Computed values

tetragonal Br₄CrRb₂ (space group I4/mmm, tetragonal)
functional: r2SCAN+rVV10
net magnetization: 0.57 Bohr magnetons per atom

trigonal NiO₆SrTe (space group P312, trigonal), +3.6% biaxial strain in the (0001) plane, other dimensions held
functional: HSE
calculated band gap: 2.89 eV

hcp Cu (space group P63/mmc)
functional: GGA-PBEsol
mass density: 9.317 g/cm³
mean nearest-neighbour distance: 2.521 Å
unit-cell parameter a: 2.521 Å
cell length c: 4.116 Å
average distance from the Cu site to its 12 nearest neighbors: 2.521 Å
measured: Cu (fcc, Fm-3m): density 8.9 g/cm³

rhombohedral CrMn₃Mo₂ (space group R3̄m, rhombohedral), +1% biaxial strain in the (0001) plane, other dimensions held
functional: HSE
DOS within ~0.2 eV of EF: 0.821 states/eV per atom
ΔE vs. the undeformed cell: 0.643 meV atom⁻¹
mean in-plane stress σ∥ (positive = tensile): 2.911 GPa

BaMgAu2Ga2 (space group P-3m1)
functional: HSE
remark: doubtful: it includes the strain energy of another functional's geometry
formation energy per atom: -0.60 eV atom⁻¹

tetragonal Al₂Ir₂La (space group I4/mmm, tetragonal)
functional: MACE-MPA-0 (machine-learned potential)
atomic volume: 19.2 Å3/atom

monoclinic NPY₁₀ (space group P2/m, monoclinic), +3% biaxial strain in the (001) plane
functional: r²SCAN
softest optical mode frequency at q = 0 (negative if unstable): 33.96 1/cm

rhombohedral MgSSe₄Zn₄ (space group R3m, rhombohedral)
functional: PET-OMat-S (machine-learned potential)
formation energy per atom: -0.82 eV atom⁻¹

hexagonal HfPd₂Zn (space group P6₃/mmc, hexagonal)
functional: PET-MAD-S 1.6 (machine-learned potential)
Hill-averaged shear modulus GH: 52.37 GPa
isotropic Young's modulus in the Voigt–Reuss–Hill (VRH) scheme: 140.8 GPa
C11: 233.6 GPa
C12: 122.4 GPa
C13: 97.21 GPa
C33: 254.5 GPa

cubic BaMgMoO₆Sr (space group F4̄3m, cubic), at 20 GPa
functional: HSE
calculated direct band gap: 3.666 eV

tetragonal CuPtY₂ (space group P4/mmm, tetragonal)
functional: PET-MAD-S 1.6 (machine-learned potential)
atomic volume: 20.9 Å3/atom

trigonal BaGe₂LaSn₂ (space group P3̄m1, trigonal)
functional: r²SCAN
DOS within ~0.2 eV of EF: 0.454 states/eV per atom
direction-averaged ωp: 3.508 eV
in-plane Drude plasma frequency: 4.107 eV
unscreened plasma frequency along c: 1.785 eV
orientationally averaged ρλ figure of merit: 25.33 10⁻¹⁶ Ω m²
(ρλ)_ab: 19.15 10⁻¹⁶ Ω m²

tetragonal AgAl₂V (space group P4/mmm, tetragonal)
functional: GGA-PBEsol
DOS within ~0.2 eV of EF: 0.402 states/eV per atom
Hill-averaged shear modulus GH: 57.42 GPa
isotropic Young's modulus in the Voigt–Reuss–Hill (VRH) scheme: 150.1 GPa
C11: 272.0 GPa
C12: 35.75 GPa
C13: 96.46 GPa

trigonal Ca₂I₆Mn (space group P3̄1m, trigonal)
functional: HLE17
remark: doubtful
me*: 9.02 m₀

ScZn3 (space group P63/mmc)
functional: GGA-PBEsol
ab-plane electron-phonon resistivity at 300 K: 24.15 uOhm cm
phonon contribution to the c-axis resistivity at 300 K: 19.27 uOhm cm
electron-phonon mass enhancement parameter λ: 0.379
electronic mean free path ℓ at 300 K: 6.264 nm

trigonal AlGa₂PSb₂ (space group P3m1, trigonal)
functional: r²SCAN
remark: without LO-TO splitting
maximum zone-center phonon frequency (no LO-TO splitting): 360 1/cm

orthorhombic AlAuInSc (space group Pmmm, orthorhombic)
functional: GGA-PBEsol
formation energy per atom: -0.52 eV atom⁻¹

tetragonal Rh₃Si (space group P4/mmm, tetragonal)
functional: MACE-MPA-0 (machine-learned potential)
atomic volume: 13.5 Å3/atom

triclinic Cu₂S₃SeSiSr (space group P1, triclinic), +1.6% biaxial strain in the (001) plane, other dimensions held
functional: r²SCAN
mean nearest-neighbour distance: 2.312 Å
minimum first-shell distance around Se: 2.290 Å
longest Se–neighbour distance in the first coordination sphere: 2.381 Å

tetragonal CuLi₄Si (space group P4/mmm, tetragonal), on the lattice of Au4CuSi
functional: GGA-PBEsol
out-of-plane (c-axis) ρλ product: 29.30 10⁻¹⁶ Ω m²

Cd2ZnSe2Te (space group I-4m2)
functional: r²SCAN
orientationally averaged effective hole mass (harmonic average): 0.232 m₀

Hg3SnSeTe3 (space group P4/mmm), on the lattice of Pb3SnSeTe3
functional: PET-OMAD-S (machine-learned potential)
remark: without LO-TO splitting
maximum zone-center phonon frequency (no LO-TO splitting): 99 1/cm

cubic BaGa₂LaO₆ (space group Fm3̄m, cubic)
functional: SevenNet-l3i5 (machine-learned potential)
atomic volume: 12.6 Å3/atom

triclinic AlCu₂S₃ScSe (space group P1, triclinic)
functional: PBEsol0+SOC
calculated band gap: 3.35 eV

hexagonal C₂Ru₄SSe (space group P6̄m2, hexagonal)
functional: HSE
DOS within ~0.2 eV of EF: 0.427 states/eV per atom

cubic AgAlScZn (space group F4̄3m, cubic), +1% biaxial strain in the (001) plane
functional: GGA-PBEsol
softest optical mode frequency at q = 0 (negative if unstable): 119.9 1/cm

Ag2InSnSb2 (space group R3m), -0.75% uniaxial strain along [0001]
functional: r²SCAN
DOS within ~0.2 eV of EF: 0.371 states/eV per atom
ΔE vs. the undeformed cell: 0.104 meV atom⁻¹
uniaxial stress (tension positive): -0.259 GPa

Hf2TaNbC4 (space group I4/mmm)
functional: HSE
DOS within ~0.2 eV of EF: 0.227 states/eV per atom

hexagonal AlNi₂Ti (space group P6₃/mmc, hexagonal)
functional: GGA-PBEsol
K0: 171 GPa

tetragonal Mg₂Te₅Zn₃ (space group I4̄m2, tetragonal), -0.75% uniaxial strain along [110]
functional: HSE
calculated direct band gap: 2.462 eV

AuIn4AlTe8 (space group P-42m), on the lattice of AgIn4AlTe8
functional: HSE
calculated band gap: 1.02 eV

trigonal PtSe₆SnTi (space group P3m1, trigonal), +3.6% biaxial strain in the (0001) plane, other dimensions held
functional: rVV10
softest optical mode frequency at q = 0 (negative if unstable): -50.83 1/cm